Simulation summary

crystal & space group & case & functional & surface energy per unit area [J/m2] \\
\hline
rutile VO2 & P42/mnm, #136 & (100) surface, 9.1 Å film & PET-OMat-S (machine-learned potential) & 1.03 \\